## amorphous InGaZnO4, O atom (bonded to 2 In, 1 Ga and 1 Zn; to 1 In, 1 Ga and 1 Zn without the defect; 3.98 Å from the defect) at an O vacancy holding one H (charge +1; as H on metal; the missing O was bonded to 1 In, 1 Ga and 2 Zn; nearest metals Ga at 1.9 Å, In at 2.3 Å, Zn at 2.6 Å, Zn at 3.1 Å and In at 3.6 Å)
HSE06 on r2SCAN geometries results
remark: such values missed their lab check; a learned potential made the glass; includes a lasting rearrangement of the glass
quadrupole coupling C_Q of ¹⁷O: 2.56 MHz